Computed values

RbAuS₂O₈ (space group P-1, No. 2) | MACE-MPA-0 (machine-learned potential) | ΔEf -1.40 eV per atom
H-type La₂Si₂O₇, -0.75% uniaxial strain along [010] | HSE06 | calculated band gap Eg 6.86 eV
C₂H₄N₂Se₂ (space group P2₁/c, No. 14) | HSE06+D3 | unit cell dimension a 4.191 Å | b-axis lattice constant 8.377 Å | c 8.343 Å | ρ 2.549 g/cm^3 | average nearest-neighbor distance 1.205 Å | conventional unit cell angle β 107.8 deg
Si₂HCl₅ (space group P2₁/c, No. 14), at 0.5 GPa | rVV10 | calculated band gap Eg 4.59 eV